Compound	Symmetry	System	Theory	Remark	Result
the gas-phase ion-pair formation e⁻ + Mo(CO)5(SMe2) → Mo(CO)4(SMe2)⁻ + CO⁺ + e⁻	-	-	PBE0-D3(BJ)//ωB97X-D3(BJ)	not checked against measurements	thermochemical threshold energy at 0 K 14.32 eV
cubic C	Fd-3m, no. 227	Zr_C at the ISF on the (111) plane, net charge 0 e	r²SCAN (VASP)	-	relaxation volume (far from the fault) 16.3 Å³
zinc-blende GaAs	F-43m, no. 216	N_As–V_Ga complex, charge -1, C3v symmetry, local vibrational mode: the 2nd highest of 2	HSE06 at r²SCAN's lattice	the ground state's spin is unsure; the cell may be too small	harmonic wavenumber (64-site cell, one k-point) 314 cm-1
wurtzite AlN	-	Ir_Al, charge -2, spin 1, about C3v symmetry, nucleus: Ir with 4 N at 2.03 to 2.25 Å, part of the defect and with the most spin	HSE06	-	net spin on the atom (in its Voronoi cell) 1.333 electrons; net s spin on the atom (in its PAW sphere) 0.090 electrons; net p spin on the atom (in its PAW sphere) 0.025 electrons; net d spin on the atom (in its PAW sphere) 1.139 electrons; net f spin on the atom (in its PAW sphere) 0.001 electrons
zinc-doped silicon (Fd-3m) with a substitutional dopant concentration of 7.7×10²⁰ cm⁻³ (1.56 at.%)	-	periodic charge-neutral doping, pristine r2SCAN lattice constants, SOC not included	HSE06 on r²SCAN geometries	not checked against measurements; its carriers are neither clearly free nor bound; the valence band edge is ill-defined	calculated mean energy of the minority-spin impurity band in the gap (above the valence band edge) 0.35 eV; calculated bottom of the minority-spin impurity band in the gap (above the valence band edge) 0.09 eV; calculated top of the minority-spin impurity band in the gap (above the valence band edge) 0.55 eV; filling of the minority-spin impurity band in the gap 0.0 %; share on Zn of the minority-spin impurity band in the gap 15 %; share on Zn's neighbors of the minority-spin impurity band in the gap 29 %
gaseous TaF5(thf)	-	name: pentafluoro(tetrahydrofuran)tantalum	binary-encounter-Bethe (BEB) theory on G0W0 levels//ωB97X-D3(BJ)	not checked against measurements	electron-impact ionization rate coefficient (Maxwellian electrons, kT = 2 eV) 1.1e-16 m³/s; electron-impact ionization rate coefficient (Maxwellian electrons, kT = 3 eV) 1.5e-15 m³/s; electron-impact ionization rate coefficient (Maxwellian electrons, kT = 5 eV) 1.5e-14 m³/s; electron-impact ionization rate coefficient (Maxwellian electrons, kT = 10 eV) 1.1e-13 m³/s
TiC	Fm-3m	He trapped at a vacancy of Ti, He next to 5 Ti and 14 C, host C displaced off the lattice sites	PBEsol on rescaled r²SCAN geometries	not checked against measurements; the lone vacancy reconstructs, with host C displaced off the lattice sites	binding energy of interstitial He to the vacancy (positive if they attract, without zero-point energy) 2.91 eV; binding energy of interstitial He to the vacancy (positive if they attract, with zero-point energy from r2SCAN) 2.92 eV
cubic Y2O3	Ia-3	Zr on Y's site, charge 0, spin 1/2, on the Y site with 6 O at a mean 2.28 Å, about C3 symmetry, nucleus: O with 4 Y at 2.24 to 2.31 Å, 4.09 Å from the atom with the most spin, mean of 3 alike	HSE06	-	isotropic ¹⁷O hyperfine coupling a -8.05 MHz; axial ¹⁷O hyperfine coupling b (A∥ = a + 2b) -1.83 MHz; quadrupole coupling eQVzz/h of ¹⁷O -0.79 MHz; field-gradient asymmetry η 0.44; net spin on the atom (in its Voronoi cell) 0.034 electrons; net s spin on the atom (in its PAW sphere) 0.001 electrons
amorphous InZnO_x (In/Zn = 1/1)	-	O atom (bonded to 3 In and 1 Zn; 3.64 Å from the defect) at an O vacancy with one H 4.2 Å away (charge +1; as H on metal; the missing O was bonded to 3 In and 1 Zn; the metals nearest to the vacant site are In at 2.0 Å, In at 2.3 Å, In at 2.5 Å, Zn at 2.6 Å and Zn at 2.6 Å)	r²SCAN	such values missed their lab check; a learned potential made the glass	quadrupole coupling C_Q of ¹⁷O 2.00 MHz; field-gradient asymmetry η 0.53
amorphous InGaZnO_x (In/Ga/Zn molar ratio 1/4/1)	-	Ga atom (with a share of the trapped electrons; neighbours O at 1.87, 1.89 and 2.09 Å; nearest metal Zn at 2.47 Å; 1.49 Å from the defect) at an O vacancy (charge 0; the missing O was bonded to 1 In, 2 Ga and 1 Zn; nearest metals Ga at 1.5 Å, Zn at 1.7 Å, Ga at 2.3 Å, In at 2.3 Å and Ga at 3.5 Å)	LAK on r²SCAN geometries	such values missed their lab check; a learned potential made the glass; the sign means little, as η is near 1	quadrupole coupling C_Q of ⁷¹Ga -27.5 MHz; field-gradient asymmetry η 0.99
V_O near the a-SiO2/β-Ga2O3(-201) interface	-	1.0 Å from interface 1 on the β-Ga2O3 side, 3-fold Ga-coordinated site	HSE06	one site in one model; a metastable level; this method missed its lab check	vertical level above valence band of β-Ga2O3 (charge +1 to 0) 3.78 eV; relaxation energy after the vertical transition (charge +1 to 0) 1.51 eV; vertical level above valence band of β-Ga2O3 (charge 0 to +1) 0.85 eV; relaxation energy after the vertical transition (charge 0 to +1) 1.42 eV; mass-weighted displacement ΔQ between the charge states (+1/0) 4.0 amu^½ Å
B-Nb2O5	-	Ir_Nb	G0W0@r²SCAN + r²SCAN relaxation energies	spin-orbit coupling matters here, and is left out; less sure for a partly filled d or f shell; a charge may not be stable; the host's gap is unsure; not converged with the cell's size; not checked against measurements	transition level above valence band (-1/-2) 2.47 eV
the aqueous cleavage of the Si-Sb bond of SiH2(OH)-SbH2 (a cluster model of antimony-doped silicon) by NH2O⁻	-	3 further explicit waters, etchant at 1 mol/L, associative path	DLPNO-CCSD(T)/CBS//B3LYP-D4 plus ωB97M-V/SMD solvation	this method missed its lab check	Gibbs energy barrier at 25 °C (largest rise from the reactants or any minimum reached first) 40.6 kJ/mol; log10 of the Eyring rate per bond in s⁻¹ (25 °C, 1 mol/L of etchant) 5.7
CH3CHCHC(CH3)O/NiAl(100) (Al-terminated)	-	-	detailed balance with unit sticking on rev-vdW-DF2	this method missed its lab check on binding energies	log10 of the desorption rate constant in s⁻¹ (200 °C) -16.2; log10 of the desorption rate constant in s⁻¹ (300 °C) -10.1; log10 of the desorption rate constant in s⁻¹ (400 °C) -5.8
thermal ALD of Ti5Si3 on Si/Ti-terminated Ti5Si3(0001) from Ti(N(CH3)2)2Cl2, then SiHCl3, then H2	-	doses: 10 Pa for 2 s then 100 Pa for 10 s then 100 Pa for 10 s, with 5 s purges	a mean-field microkinetic model on r²SCAN+rVV10//rev-vdW-DF2 (worse than guessing on published processes)	this model missed its lab check; growth from the precursor alone may be false; the model has no sink for the precursor's carbon, so any that stays limits growth; some by-products' volatility is assumed; no growth of Ti5Si3; that may be false, as this functional puts deposition too far uphill	net Si growth per cycle (100 °C) 0.00 atoms/nm²; net Ti growth per cycle (100 °C) 0.00 atoms/nm²; net Si growth per cycle (200 °C) 0.00 atoms/nm²; net Ti growth per cycle (200 °C) 0.00 atoms/nm²
gas-phase protolysis Ru(C2H5)Cp(CO)2 + CH3SH → Ru(CH3S)Cp(CO)2 + C2H6	-	-	ωB97X-D3(BJ)	-	Ru-S distance (new bond in the first product) 2.37 Å; Ru-S Mayer bond order (new bond in the first product) 0.98; Hirshfeld charge on the Ru in the first product 0.31 e; H-C distance (new bond in the second product) 1.10 Å; H-C Mayer bond order (new bond in the second product) 0.98
amorphous hydrogenated silicon with 10 at.% hydrogen content (simulated as H12Si108)	-	reaction Si-H + NH3 → Si-NH2 + H2 of one molecule with one Si-H bond, one bond (d = 1.51 Å) picked for its low-lying product, attacked Si with 1 H and 3 Si neighbours, leaving H with 1 Si neighbours	transition-state theory on r²SCAN+rVV10	not checked against measurements; a learned potential made the glass; some cells of the glass have a lower form; the highest of 2 saddles; no tunnelling or back reaction	log10 of the rate per bond in s⁻¹ (in equilibrium with the gas at 1 bar, 400 °C) -0.3; log10 of the rate per bond in s⁻¹ (in equilibrium with the gas at 1 bar, 900 °C) 2.1
isolated Zr adatom on Hf(0001)	-	-	r²SCAN+rVV10	this method missed its lab check on metal adatoms; the slab's magnetism may be an artefact	adsorption energy from the free atom (negative if bound) -4.936 eV
(V_O + H) complex near the SiO2/Si0.75Ge0.25(110) interface with Si0.75Ge0.25 coherently strained to Si	-	0.3 Å into the a-SiO2 from interface 1	HISS	one site in one model; includes a wider rearrangement of the stack; not checked against measurements	binding energy (positive if bound) relative to a free H atom (charge -1 before and after) 3.22 eV
InGaZnO4 (amorphous, OH coverage 6.9 nm⁻²)	-	reaction OH* + aniline → NHPh* + H2O (surface group's replacement), lateral cell size 1.16 nm²	rev-vdW-DF2//r²SCAN+rVV10	not checked against measurements; one patch of a glass that a learned potential made	adsorption energy before reaction (negative if bound) -1.04 eV; reaction energy (from the separated reactants to the separated products, at the best site found) -0.28 eV; reaction energy (from the separated reactants to the adsorbed products, before desorption) -0.60 eV
beta-Si3N4	P63/m	Ge on Si's site next to Mg on Si's site, charge -1, spin 1/2, about Cs symmetry, nucleus: Ge with 4 N at 1.81 to 1.82 Å, part of the defect, 1.82 Å from the atom with the most spin	HSE06	-	quadrupole coupling eQVzz/h of ⁷³Ge -11.7 MHz; field-gradient asymmetry η 0.35; net spin on the atom (in its Voronoi cell) -0.002 electrons; net s spin on the atom (in its PAW sphere) -0.005 electrons; net p spin on the atom (in its PAW sphere) -0.011 electrons; net d spin on the atom (in its PAW sphere) 0.008 electrons
amorphous InGaZnO_x (In/Ga/Zn molar ratio 2/1/2)	-	In atom (bonded to 6 O at 2.07 to 2.28 Å), melt-quench model no. 7, without defects	r²SCAN	such values missed their lab check, which had only other elements; a learned potential made the glass	quadrupole coupling C_Q of ¹¹⁵In -171 MHz; field-gradient asymmetry η 0.16
OH-terminated α-cristobalite SiO2(101) with 4.9 OH nm⁻² as single silanols	-	reaction O-H* + Al(iBu)3 → O-Al(iBu)2* + isobutane (first ligand exchange), lateral cell size 1.63 nm²	RPBE//r²SCAN+rVV10	not checked against measurements	adsorption energy before reaction (negative if bound) 0.32 eV; reaction energy (from the separated reactants to the separated products) -1.83 eV; reaction energy (from the separated reactants to the separated products, at the best site found) -1.85 eV; reaction energy (from the separated reactants to the adsorbed products, before desorption) -1.39 eV; desorption energy of the gaseous product -0.44 eV
decomposition of the PH adsorbate to H and P adatoms on mixed Al/Ru-terminated RuAl(110)	-	-	harmonic transition-state theory on optB88-vdW//rev-vdW-DF2	the same calculation in rev-vdW-DF2 missed its lab check on barriers	log10 of the forward rate constant in s⁻¹ (200 °C) 9.9; log10 of the forward rate constant in s⁻¹ (300 °C) 10.4; log10 of the forward rate constant in s⁻¹ (400 °C) 10.8; log10 of the backward rate constant in s⁻¹ (300 °C, per site at unit coverages) 3.1
ferroelectric o-phase (Pca21) ZrO2 (001) layer between two grounded Au (111) contacts	-	8 cation planes thick, fcc Au strained to fit the film, abrupt single-domain model, polarization counted from cubic fluorite, at the interface that the polarization points toward	r²SCAN+rVV10	not checked against measurements; an electrode reconstructed; the film reconstructed here	areal density of contacts from the film's Zr to the electrode's Au 22.5 per nm²; shortest length of contacts from the film's Zr to the electrode's Au 2.89 Å; mean length of contacts from the film's Zr to the electrode's Au 3.25 Å
rutile TiO2	P42/mnm	Co on Ti's site, charge -1, spin 2, about D2h symmetry, nucleus: O with 3 Ti at 1.94 to 1.99 Å, 4.5 Å from the atom with the most spin, mean of 2 alike	HSE06	the ground state is unsure; the sign means little, as η is near 1	quadrupole coupling eQVzz/h of ¹⁷O 1.75 MHz; field-gradient asymmetry η 0.92
cubic MgO	Fm-3m, no. 225	N_O–N_O complex, charge +2, D2h symmetry, local vibrational mode: the 2nd highest of 2	HSE06 at r²SCAN's lattice	its lab check passed, but had no case like this	harmonic wavenumber 745 cm-1
clean Pt(111)	-	ordered monolayer of the phosphonic acid C6H7O3P (R-PO(OH)2 → RPO3H* + ½ H2, R = phenyl), packing density 5 molecules/nm², 2 per supercell	rev-vdW-DF2	this kind of calculation missed its lab check; such tilts were far too large; includes a rearrangement of the surface	mean tilt of the tails from the surface normal 8.5 degrees
cubic NbN	Fm-3m, no. 225	[111] tensile test at a constant confining pressure of 8 GPa, other stresses relaxed, stress and strain measured from the hydrostatically compressed state	r²SCAN	in r2SCAN the structure is unstable, or nearly so, even before it's strained	transverse strain (along [1-10], at 1% tensile strain) -0.4 %; transverse strain (along [1-10], at 2.5% tensile strain) -1.0 %; transverse strain (along [1-10], at 5% tensile strain) -1.9 %; transverse strain (along [1-10], at 7.5% tensile strain) -2.8 %; transverse strain (along [1-10], at 10% tensile strain) -3.7 %; transverse strain (along [1-10], at 10.6% tensile strain) -4.0 %
cubic HfN	Fm-3m, no. 225	Ta randomly substituted for Hf, 24% of Hf sites, equivalent to 12.0 per 100 total lattice sites	PBEsol	-	density 14.4 g/cm³; volume change from the perfect crystal with as many sites (uncertain by 0.5 points or more) -1.9 %
gaseous silicon tetrafluoride (SiF4)	-	F atom (bonded to Si; one of 4 alike), free molecule	all-electron r²SCAN ΔSCF on r²SCAN+rVV10 geometries	-	core-level F 1s binding-energy shift (relative to F bonded to H in gaseous HF) 0.23 eV
single Pt adatom on the bare W termination of WC(0001)	-	-	r²SCAN+rVV10	-	distance to the nearest W atom (at the easiest hop's saddle) 2.50 Å; height above the clean surface's outermost atom (at the easiest hop's saddle) 1.99 Å; Bader charge (at the easiest hop's saddle) -0.82 e; magnitude of its Hirshfeld spin moment (at the easiest hop's saddle) 0.00 μB